r2SCAN run on MnTa4Se8 (space group P63/mmc) finished: volume = 21.3 Å³/atom
r2SCAN run on Mg2ZnIn (space group Pmmm) finished: field gradient Vzz (Mg) = 0.17 ×10²¹ V/m², field gradient's asymmetry (Mg) = 0.00, quadrupole coupling size (Mg) = 0.827 MHz, highest NQR line (Mg) = 0.248 MHz, field gradient Vzz (Zn) = -0.71 ×10²¹ V/m², field gradient's asymmetry (Zn) = 0.74
r2SCAN run on ScPt2Au (space group P4/mmm) finished: interband ε2 (3 eV) = 17, interband ε2 (5 eV) = 7.4
r2SCAN run on K3Ca2HgF9 (space group P-3m1) finished: energy of formation = -3.16 eV/atom
r2SCAN run on BaPdSi (space group P2_1/c) finished: reflectance (450 nm) = 41 %, reflectance (550 nm) = 43 %, reflectance (633 nm) = 46 %, reflectance (650 nm) = 48 %
r2SCAN run on Y3Ni2RhIn3 (space group P-62m) finished: resistivity times mean free path along worst axis = 17.1 ×10⁻¹⁶ Ω m²
r2SCAN+rVV10 run on CsRbNpS3 (space group C2/c) finished: mean Bader charge (Cs) = 0.83 e, mean Bader charge (Rb) = 0.80 e, mean Bader charge (Np) = 1.97 e, mean Bader charge (S) = -1.20 e
r2SCAN run on Zr3PdPt2InAl2 (space group Amm2) finished: states at Fermi level with spin-orbit coupling = 0.26 per eV per atom
r2SCAN run on Sr2Ru2Ga2C (space group C2/m) finished: interband ε2 (3 eV) = 9.6, interband ε2 (5 eV) = 5.1
r2SCAN+rVV10 run on ThGeS4 (space group I4_1/amd) finished: mean electron mass = 0.29 m_e
HSE06 run on Zr2N (space group I4_1/amd) finished: calculated band gap = 0.00 eV
r2SCAN run on Zr2Ir2Ga (space group Immm) finished: nearest neighbours (Ir–Ga) = 2.54 Å, nearest neighbours (Zr–Ir) = 2.76 Å